Formula, Symmetry, System, Functional, Remark, Result
HgZnS2, P3m1, "+3% biaxial strain in the (11-20) plane, other dimensions held", DFT-LDA, -, strain energy E_s 18.98 meV per atom; ⟨σ_∥⟩ (tension positive) 4.555 GPa
NiAuSn8, C222, -2.25% uniaxial strain along [010], DFT (PBEsol), doubtful, strain energy E_s 3.633 meV per atom
TiWSSe3, "P3m1, #156", under biaxial strain of -4.5% in the (0001) plane, GFN1-xTB (tight binding), -, strain energy E_s 38.95 meV per atom; ⟨σ_∥⟩ (tension positive) -8.119 GPa
BiNaCs2I6, "Fm-3m, #225", under biaxial strain of +1.5% in the (111) plane, PET-MAD-S 1.6 (machine-learned potential), -, strain energy E_s 1.480 meV per atom; ⟨σ_∥⟩ (tension positive) 0.320 GPa